Computed values

* clean TiN(100), reaction [C4H7O]* + Ru(chd)(CO)3 → [C4H7O]Ru(chd)(CO)2* + CO (Ru(chd)(CO)3 = tricarbonyl(1,3-cyclohexadiene)ruthenium) at a full inhibitor layer of butanal (bound by butanal → C4H7O* + ½ H2; 5.6 per nm²), 10 Pa gas pressure, 1.78 nm² cell: transition-state theory on rev-vdW-DF2//r2SCAN+rVV10 (remark: not checked against measurements; from a constrained structure, not a true saddle; with estimated vibrations) log10 of the reaction probability per collision (250 °C) -50.6
* the gas-phase silylation Nb((CH3)3CN)(N(CH3)2)3 + Si2H6 → Nb((CH3)3CN)(N(CH3)2)2(SiH3) + SiH3N(CH3)2: transition-state theory with Eckart tunneling on ωB97M-V//ωB97X-D3(BJ) (remark: not checked against measurements) log10 of the reaction probability per collision (100 °C, high-pressure limit) -14.0, log10 of the reaction probability per collision (200 °C, high-pressure limit) -12.5, log10 of the reaction probability per collision (300 °C, high-pressure limit) -11.4, log10 of the reaction probability per collision (400 °C, high-pressure limit) -10.7
* a-Ta2O5 with a surface OH coverage of 4.7 per nm², reaction O-H* + Hf(NEtMe)4 → O-Hf(NEtMe)3* + HNEtMe (Hf(NEtMe)4 = tetrakis(ethylmethylamido)hafnium), 10 Pa gas pressure, 1.27 nm² cell: transition-state theory on ωB97M-V//r2SCAN+rVV10 (remark: r2SCAN+rVV10 missed its lab check on sticking probabilities; an upper limit; no saddle was found; one patch of a glass that a learned potential made; the slab has a lower form) log10 of the reaction probability per collision (250 °C) 0.0
* amorphous WO3 with 4.1 OH/nm² (model of the native oxide on W), reaction C2H3O2* + H2O → AcOH + OH* at a full inhibitor layer of acetic acid (bound by AcOH + OH* → C2H3O2* + H2O; 3.4 per nm²), 10 Pa gas pressure, 1.46 nm² cell: transition-state theory on optB88-vdW//r2SCAN+rVV10 (remark: r2SCAN+rVV10 missed its lab check on layers' densities and losses; a higher saddle may lie on the way; one patch of a glass that a learned potential made) log10 of the reaction probability per collision (250 °C) -13.4
* reaction of AlH(CH3)2 with Si2Cl6 to form Al(SiCl3)(CH3)2 and SiHCl3 in the gas phase: transition-state theory with Eckart tunneling on ωB97M-V//ωB97X-D3(BJ) (remark: not checked against measurements; a far lower saddle may exist) log10 of the reaction probability per collision (100 °C, high-pressure limit) -14.3, log10 of the reaction probability per collision (200 °C, high-pressure limit) -12.5, log10 of the reaction probability per collision (300 °C, high-pressure limit) -11.3, log10 of the reaction probability per collision (400 °C, high-pressure limit) -10.4
* bare (0001) face of ruthenium, reaction RuO4 → RuO3* + O* at a full inhibitor layer of N,N-dimethylaniline (bound by PhNMe2 → C8H10N* + ½ H2; 1.9 per nm²), 10 Pa gas pressure, 1.57 nm² cell: transition-state theory on optB88-vdW//r2SCAN+rVV10 (remark: not checked against measurements; from a constrained structure, not a true saddle; other bonds change too; the inhibitors move aside, over an unknown barrier; with estimated vibrations) log10 of the reaction probability per collision (250 °C) 0.0
* a-TiO2 with a surface OH coverage of 4.1 per nm², reaction OH* + BuPO3H2 → O2P(OH)Bu* + H2O (BuPO3H2 = butylphosphonic acid), 10 Pa gas pressure, 1.46 nm² cell: transition-state theory on r2SCAN+rVV10 (remark: this method missed its lab check on sticking probabilities; an upper limit; no saddle was found; one patch of a glass that a learned potential made; the path is probably at a poor site; with estimated vibrations) log10 of the reaction probability per collision (250 °C) 0.0
* bare Mo(110), reaction MoCl5 → MoCl4* + Cl* at a full inhibitor layer of thiophene (bound by thiophene → C4H4S*; 2.6 per nm²), less one molecule per cell,, 1.54 nm² cell, gas at 10 Pa: transition-state theory on r2SCAN+rVV10 (remark: not checked against measurements; an upper limit; with estimated vibrations) log10 of the reaction probability per collision (400 °C) 0.0
* bare W(110), reaction Ru(cymene)(chd) → RuC16H20* + H* + H* (in which further bonds part too; Ru(cymene)(chd) = (1,3-cyclohexadiene)(p-cymene)ruthenium), 1.13 nm² cell, gas at 10 Pa: transition-state theory on rev-vdW-DF2//r2SCAN+rVV10 (remark: this method missed its lab check on sticking probabilities; from a constrained structure, not a true saddle; with estimated vibrations) log10 of the reaction probability per collision (250 °C) 0.0
* gas-phase reaction SiH3N(CH3)2 + HCl → SiH3Cl + HN(CH3)2: transition-state theory with Eckart tunneling on ωB97M-V//ωB97X-D3(BJ) (remark: this method missed its lab check on rates; overstated, as the saddle lies below the reactants) log10 of the reaction probability per collision (100 °C, high-pressure limit) -1.9, log10 of the reaction probability per collision (200 °C, high-pressure limit) -2.5, log10 of the reaction probability per collision (300 °C, high-pressure limit) -2.9, log10 of the reaction probability per collision (400 °C, high-pressure limit) -3.2
* hydroxylated wurtzite ZnO(0001), with 5.6 bridging OH per nm², reaction OH* + aniline → NHPh* + H2O, 1.08 nm² cell, gas at 10 Pa: transition-state theory on rev-vdW-DF2//r2SCAN+rVV10 (remark: this method missed its lab check on sticking probabilities; no saddle was found; the polar slab has an unscreened field) log10 of the reaction probability per collision (250 °C) -1.0
* bimolecular gas-phase exchange ZrCl4 + SiH2I2 → ZrCl3I + SiH2ClI: transition-state theory with Eckart tunneling on ωB97M-V//ωB97X-D3(BJ) (remark: not checked against measurements) log10 of the reaction probability per collision (100 °C, high-pressure limit) -16.6, log10 of the reaction probability per collision (200 °C, high-pressure limit) -14.2, log10 of the reaction probability per collision (300 °C, high-pressure limit) -12.7, log10 of the reaction probability per collision (400 °C, high-pressure limit) -11.5
* the gas-phase ligand exchange SiCl(CH3)3 + SiH2Cl2 → SiCl2(CH3)2 + SiH2ClCH3: transition-state theory with Eckart tunneling on ωB97M-V//ωB97X-D3(BJ) (remark: not checked against measurements) log10 of the reaction probability per collision (100 °C, high-pressure limit) -38.5, log10 of the reaction probability per collision (200 °C, high-pressure limit) -31.7, log10 of the reaction probability per collision (300 °C, high-pressure limit) -27.3, log10 of the reaction probability per collision (400 °C, high-pressure limit) -24.1
* gas-phase abstraction Ru(C2H5)Cp(CO)2 + H → Ru(C2H4)Cp(CO)2 + H2: transition-state theory with Eckart tunneling on ωB97M-V//ωB97X-D3(BJ) (remark: not checked against measurements) log10 of the reaction probability per collision (100 °C, high-pressure limit) -5.1, log10 of the reaction probability per collision (200 °C, high-pressure limit) -4.6, log10 of the reaction probability per collision (300 °C, high-pressure limit) -4.2, log10 of the reaction probability per collision (400 °C, high-pressure limit) -3.9
* a-Si3N4 surface bearing 4.3 NH2 groups and 4.3 NH groups per nm², reaction [C2H3O2]* + Ru(PhEt)(Et-chd) → [C2H3O2]Ru(PhEt)* + Et-chd (Ru(PhEt)(Et-chd) = (1-ethyl-1,4-cyclohexadiene)(ethylbenzene)ruthenium) at a full inhibitor layer of acetic acid (bound by AcOH + NH2* → C2H3O2* + NH3; 4.3 per nm²), 10 Pa gas pressure, 1.16 nm² cell: transition-state theory on r2SCAN+rVV10 (remark: not checked against measurements; from a constrained structure, not a true saddle; its edge-sharing tetrahedra may be unusually reactive; one patch of a glass that a learned potential made; the products lie above the transition state; the slab has a lower form; with estimated vibrations) log10 of the reaction probability per collision (250 °C) -20.5
* gas-phase addition reaction of MoO2I2 with H2 giving MoH(O)(OH)I2: transition-state theory with Eckart tunneling on ωB97M-V//ωB97X-D3(BJ) (remark: not checked against measurements; may be far slower at low pressure) log10 of the reaction probability per collision (100 °C, high-pressure limit) -26.2, log10 of the reaction probability per collision (200 °C, high-pressure limit) -21.7, log10 of the reaction probability per collision (300 °C, high-pressure limit) -18.6, log10 of the reaction probability per collision (400 °C, high-pressure limit) -16.3
* gas-phase reaction H2O + cyclo[NHSiH2NHSiH2] → NH2SiH2NHSiH2OH, second reactant: a molecular model of a silazane ring of two Si; surface modeled: silicon nitride: transition-state theory with Eckart tunneling on ωB97M-V//ωB97X-D3(BJ) (remark: not checked against measurements; a structure keeps a stray imaginary mode) log10 of the reaction probability per collision (100 °C, high-pressure limit) -12.2, log10 of the reaction probability per collision (200 °C, high-pressure limit) -10.6, log10 of the reaction probability per collision (300 °C, high-pressure limit) -9.5, log10 of the reaction probability per collision (400 °C, high-pressure limit) -8.7
* gas-phase reaction Si(CH3)3(NHSi(CH3)3) + Si(NH2)4 → Si(CH3)3(NH2) + Si(CH3)3(NHSi(NH2)3), second reactant: a molecular model of an amino group; surface modeled: silicon nitride: transition-state theory with Eckart tunneling on ωB97M-V//ωB97X-D3(BJ) (remark: not checked against measurements; part of the path wasn't followed, so the barrier may be higher) log10 of the reaction probability per collision (100 °C, high-pressure limit) -25.0, log10 of the reaction probability per collision (200 °C, high-pressure limit) -21.4, log10 of the reaction probability per collision (300 °C, high-pressure limit) -19.1, log10 of the reaction probability per collision (400 °C, high-pressure limit) -17.4
* hydroxylated (0001) surface of hexagonal La2O3 with 10.0 OH groups per nm², reaction OH* + BuSH → SBu* + H2O (BuSH = butanethiol), 10 Pa gas pressure, 1.20 nm² cell: transition-state theory on rev-vdW-DF2//r2SCAN+rVV10 (remark: this method missed its lab check on sticking probabilities; an upper limit; no saddle was found; the slab has a lower form; the surface has many forms, and lower ones may exist) log10 of the reaction probability per collision (250 °C) -0.6
* gas-phase reaction HfCp2Cl2 + Si(OH)(NH2)3 → Hf(OSi(NH2)3)Cp2Cl + HCl, second reactant: a molecular model of a silanol on nitride; surface modeled: silicon nitride: transition-state theory with Eckart tunneling on ωB97M-V//ωB97X-D3(BJ) (remark: not checked against measurements; overstated, as the saddle lies below the reactants) log10 of the reaction probability per collision (100 °C, high-pressure limit) -6.0, log10 of the reaction probability per collision (200 °C, high-pressure limit) -6.3, log10 of the reaction probability per collision (300 °C, high-pressure limit) -6.5, log10 of the reaction probability per collision (400 °C, high-pressure limit) -6.6
* bimolecular gas-phase exchange MoOCl3 + SiH2I2 → MoOCl2I + SiH2ClI: transition-state theory with Eckart tunneling on ωB97M-V//ωB97X-D3(BJ) (remark: not checked against measurements) log10 of the reaction probability per collision (100 °C, high-pressure limit) -10.5, log10 of the reaction probability per collision (200 °C, high-pressure limit) -9.7, log10 of the reaction probability per collision (300 °C, high-pressure limit) -9.2, log10 of the reaction probability per collision (400 °C, high-pressure limit) -8.8
* gas-phase addition reaction of VOCl3 with N2H4 giving V(NH2NH)(OH)Cl3: transition-state theory with Eckart tunneling on ωB97M-V//ωB97X-D3(BJ) (remark: not checked against measurements; may be far slower at low pressure) log10 of the reaction probability per collision (100 °C, high-pressure limit) -18.8, log10 of the reaction probability per collision (200 °C, high-pressure limit) -16.3, log10 of the reaction probability per collision (300 °C, high-pressure limit) -14.5, log10 of the reaction probability per collision (400 °C, high-pressure limit) -13.2
* gas-phase reaction RhF6 + HI → RhF5I + HF: transition-state theory with Eckart tunneling on ωB97M-V//ωB97X-D3(BJ) (remark: this method missed its lab check on rates; in ωB97M-V at 300 °C it's limited by collisions, so only an upper bound; needs a change of spin, so may be far slower; overstated, as the saddle lies below the reactants; a path in another spin may be far faster) log10 of the reaction probability per collision (100 °C, quartet path, high-pressure limit) 0.0, log10 of the reaction probability per collision (200 °C, quartet path, high-pressure limit) 0.0, log10 of the reaction probability per collision (300 °C, quartet path, high-pressure limit) 0.0, log10 of the reaction probability per collision (400 °C, quartet path, high-pressure limit) 0.0
* gas-phase silylation SiHCl3 + SiHCl3 → Si2Cl6 + H2: transition-state theory with Eckart tunneling on ωB97M-V//ωB97X-D3(BJ) (remark: not checked against measurements) log10 of the reaction probability per collision (100 °C, high-pressure limit) -46.3, log10 of the reaction probability per collision (200 °C, high-pressure limit) -37.8, log10 of the reaction probability per collision (300 °C, high-pressure limit) -32.1, log10 of the reaction probability per collision (400 °C, high-pressure limit) -28.1
* the gas-phase protolysis Ru(C2H5)Cp(CO)2 + N2H4 → Ru(NH2NH)Cp(CO)2 + C2H6: transition-state theory with Eckart tunneling on ωB97M-V//ωB97X-D3(BJ) (remark: this method missed its lab check on rates) log10 of the reaction probability per collision (100 °C, high-pressure limit) -36.4, log10 of the reaction probability per collision (200 °C, high-pressure limit) -30.1, log10 of the reaction probability per collision (300 °C, high-pressure limit) -25.9, log10 of the reaction probability per collision (400 °C, high-pressure limit) -22.8
* gas-phase reaction HfF4 + HCOOH → Hf(HCOO)F3 + HF: transition-state theory with Eckart tunneling on ωB97M-V//ωB97X-D3(BJ) (remark: this method missed its lab check on rates; overstated, as the saddle lies below the reactants) log10 of the reaction probability per collision (100 °C, high-pressure limit) -2.6, log10 of the reaction probability per collision (200 °C, high-pressure limit) -3.1, log10 of the reaction probability per collision (300 °C, high-pressure limit) -3.4, log10 of the reaction probability per collision (400 °C, high-pressure limit) -3.5
* the gas-phase abstraction Ru(PhEt)(chd) + H → Ru(cyclo[C(CH2CH2)CHCHCHCHCH])(chd) + H2, PhEt: ethylbenzene, chd: 1,3-cyclohexadiene: transition-state theory with Eckart tunneling on ωB97M-V//ωB97X-D3(BJ) (remark: not checked against measurements) log10 of the reaction probability per collision (100 °C, high-pressure limit) -7.6, log10 of the reaction probability per collision (200 °C, high-pressure limit) -6.6, log10 of the reaction probability per collision (300 °C, high-pressure limit) -5.8, log10 of the reaction probability per collision (400 °C, high-pressure limit) -5.3
* the gas-phase protolysis SiCl(CH3)3 + N2H4 → Si(CH3)3(NHNH2) + HCl: transition-state theory with Eckart tunneling on ωB97M-V//ωB97X-D3(BJ) (remark: this method missed its lab check on rates) log10 of the reaction probability per collision (100 °C, high-pressure limit) -15.5, log10 of the reaction probability per collision (200 °C, high-pressure limit) -13.4, log10 of the reaction probability per collision (300 °C, high-pressure limit) -12.0, log10 of the reaction probability per collision (400 °C, high-pressure limit) -11.0
* OH-covered wurtzite CoO(0001) (5.7 bridging OH/nm²) as a model for the native oxide on Co, reaction [C4H9S]* + MoCl5 → Cl* + [C4H9S]MoCl4 at a full inhibitor layer of butanethiol (bound by BuSH + OH* → C4H9S* + H2O; 5.7 per nm²), less one molecule per cell,, 10 Pa gas pressure, 1.40 nm² cell: transition-state theory on HSE06-D3(BJ)//r2SCAN+rVV10 (remark: not checked against measurements; from a constrained structure, not a true saddle; its electronic state is in doubt; the top may be a constrained point on the way into the layer; with estimated vibrations) log10 of the reaction probability per collision (400 °C) -9.0
* reaction of CuCl with SiH2Cl2 to form Cu(SiHCl2) and HCl in the gas phase: transition-state theory with Eckart tunneling on ωB97M-V//ωB97X-D3(BJ) (remark: not checked against measurements) log10 of the reaction probability per collision (100 °C, high-pressure limit) -16.5, log10 of the reaction probability per collision (200 °C, high-pressure limit) -13.8, log10 of the reaction probability per collision (300 °C, high-pressure limit) -12.0, log10 of the reaction probability per collision (400 °C, high-pressure limit) -10.7
* gas-phase oxidative addition Rh(C2H4)Cp + CH4 → RhH(C2H4)(CH3)Cp: transition-state theory with Eckart tunneling on ωB97M-V//ωB97X-D3(BJ) (remark: this method missed its lab check on rates; may be far slower at low pressure) log10 of the reaction probability per collision (100 °C, high-pressure limit) -4.6, log10 of the reaction probability per collision (200 °C, high-pressure limit) -4.5, log10 of the reaction probability per collision (300 °C, high-pressure limit) -4.4, log10 of the reaction probability per collision (400 °C, high-pressure limit) -4.3
* gas-phase reaction Zn(C2H5)2 + CH3OH → Zn(C2H5)(CH3O) + C2H6: transition-state theory with Eckart tunneling on ωB97M-V//ωB97X-D3(BJ) (remark: this method missed its lab check on rates) log10 of the reaction probability per collision (100 °C, high-pressure limit) -13.1, log10 of the reaction probability per collision (200 °C, high-pressure limit) -11.5, log10 of the reaction probability per collision (300 °C, high-pressure limit) -10.4, log10 of the reaction probability per collision (400 °C, high-pressure limit) -9.6